Calculated properties

Crystal, Method, Reactant Cu-Br distance to the leaving group [angstrom], Total WMBO to the leaving ligand, Relaxed force constant of the breaking bond [N/m], net Bader charge on the leaving group in the reactant [e], ΔE_elec for dissociation into unrelaxed fragments [kJ mol⁻¹]
gas-phase reaction CuBr2 → CuBr + Br, PBE0-D3(BJ), 2.177, 0.72, 220, -0.38, 228